With HSE06, we obtain for Ge at the Si position (Ge$_\text{Si}$) in SnSiO$_4$ in Cmmm (1 in 4) a substitution energy of 2.71 eV.
Calculations on Cu at the Ru position (Cu$_\text{Ru}$) in AuRuNb$_6$ in Pm$\bar{3}$ (1 in 4) with r2SCAN yield an electronic density of states near the Fermi level (within about 0.4 eV) of 0.873 states/eV per atom.
With LDA, we obtain for ZrTiSe4 in P2/m an electronic density of states near the Fermi level (within about 0.4 eV) of 0.312 states/eV per atom.
With HSE06, we obtain for Se substituting for I (4-fold site) in Rb3Li2I5 in Immm (1 in 25) a computed widest band gap in the vicinity of the Fermi level of 2.568 eV, a computed E$_{LUMO}$ − E$_{HOMO}$ of 1.554 eV, a total spin moment per cell of 1 Bohr magnetons and a highest spin magnetic moment among all atomic sites of 0.509 Bohr magnetons.
Calculations on Ga substituting for Si (site 2 of 2) in ScSi2NbO8 in I-4 (1 in 4) with HSE06 yield a substitution energy of 5.17 eV.
Calculations on Al$_6$CuRu$_7$ in P4/mmm with HSE06 yield a ΔE$_f$ of -0.60 eV atom⁻¹.
With PBEsol, we obtain for a Cu$_3$NiSc$_4$(110) slab in P4/mmm (4.5 Å film) a work function of 3.40 eV.
Calculations on As at the Sb position (As$_\text{Sb}$) in Pd$_3$U$_3$Sb$_4$ in I$\bar{4}$3d (1 in 16) with mTASK (remark: doubtful: the moment doesn't fit the electron count, so bands are partly filled on this k-mesh) yield a total spin moment per cell of 24.5 Bohr magnetons and a highest spin magnetic moment among all atomic sites of 2.243 Bohr magnetons.